DFT results

wurtzite-type AlN with calcium substituted on 16.7% and titanium on 16.7% of the cation sites, biaxially strained (+3%) (0001) film, single Al32Ca8Ti8N48 SQS, coherent polarization reversal through the layered hexagonal phase; DFT-PBEsol (remark: not checked against measurements); switching barrier 123.3 meV per formula unit; energy of the reversed state relative to the start, with the dopants left in place -6.4 meV per formula unit; spontaneous polarization (half the charge switched along c) 100.4 μC/cm²
Ta2N (P-31m, #162), yttrium incorporated on the tantalum sublattice; RPBE on r2SCAN geometries (remark: not checked against measurements); solution energy (against bulk Y and bulk Ta) 0.50 eV